[r2SCAN] YMgCrS4 (Imma): shear elastic modulus = 28.5 GPa, E = 75.5 GPa, transverse contraction ratio = 0.32, volumetric mass density = 3.21 g/cm³, inverse volume compressibility = 71.6 GPa, universal anisotropic index = 0.59
[r2SCAN] orthorhombic KCu₂Cl₄ (Fddd): Curie point = 49 K, mean-field critical temperature = 74 K, ΘCW = 74 K, spin wave (SW) bandwidth WSW = 121 meV
[r2SCAN] cubic SrPdGe (P2₁3): elastic modulus c11 = 80.8 GPa, elastic modulus c12 = 61.5 GPa, elastic modulus c44 = 27.0 GPa
[r2SCAN+rVV10] orthorhombic La₂NiSe (Cmcm): hyperbolic bandwidth = 0.00 eV, mean ε2 over 800–2500 nm (interband only, no Drude term) = 32
[r2SCAN] CaLaB12 (P4/mmm) (remark: metallic, and in good metals electrons carry most of the heat): bulk-to-shear modulus ratio = 1.46, longitudinal elastic wave velocity (vl) = 9.45 km s⁻¹, transverse sound velocity = 5.66 km s⁻¹, average speed of sound = 6.26 km s⁻¹, characteristic Debye temperature Θ = 860 K, amorphous limit of the lattice thermal conductivity = 2.5 W/(m·K)
[r2SCAN+U] rhombohedral Nb₃Mo(PO₄)₆ (R3): nearest-neighbour P–O distance = 1.49 Å, nearest-neighbour Nb–O distance = 1.94 Å, nearest-neighbour Mo–O distance = 2.09 Å
[r2SCAN+U] orthorhombic TlMnP₃O₉ (Pnma): volume = 15.2 Å^3/atom
[r2SCAN+U shifted to the HSE06 gap] triclinic BaFeCr₂O₈ (P1̄): n (λ = 589 nm, E at 42° to a) = 0.95, principal index of refraction at λ = 589 nm with vibration direction 49° from c = 1.59, n (λ = 589 nm, E at 42° to b) = 2.12